Calculated properties

| Crystal | Case | Theory | Remark | Lower limit of log10 of the uptake rate on H-terminated SiGe over that on SiO2 (400 °C) | Lower limit of log10 of the uptake rate on H-terminated SiGe over that on SiO2 (500 °C) | Lower limit of log10 of the uptake rate on H-terminated SiGe over that on SiO2 (600 °C) | Upper limit of log10 of the uptake rate on H-terminated SiGe over that on SiO2 (400 °C) | Upper limit of log10 of the uptake rate on H-terminated SiGe over that on SiO2 (500 °C) | Upper limit of log10 of the uptake rate on H-terminated SiGe over that on SiO2 (600 °C) |
|---|---|---|---|---|---|---|---|---|---|
| Si0.5Ge0.5(100)-(2×1), with one H on each dimer atom versus amorphous SiO2 with 4.1 OH per nm² | initial uptake of PCl3 with no inhibitor, 10 Pa precursor partial pressure | transition-state theory on rev-vdW-DF2//r2SCAN+rVV10 (no better than guessing on published processes) | this method missed its lab check on sticking probabilities; first steps on ideal surfaces, not a film's selectivity; one patch of a glass that a learned potential made; the limits are for a further step that takes 1 s or no time; the slab has a lower form; this approach missed its lab check on selectivity; uptake on H-terminated SiGe may be too low | -2.3 | -2.9 | -4.1 | -0.3 | -0.3 | -0.3 |